First-principles data

We ran transition-state theory on r2SCAN+rVV10 (no better than guessing on published processes) on the initial uptake of MoO2Cl2 after the inhibitor butylphosphonic acid (100 Pa; a full layer wherever it stays) on clean Mo(110) compared with amorphous TiO2 with an OH density of 4.1 nm⁻² (precursor supplied at 10 Pa) (remark: this method missed its lab check on sticking probabilities; first steps on ideal surfaces, not a film's selectivity; one patch of a glass that a learned potential made; this approach missed its lab check on selectivity) and found that its decadic logarithm of the uptake rate ratio r(Mo(110))/r(TiO2) at 250 °C is -17.5.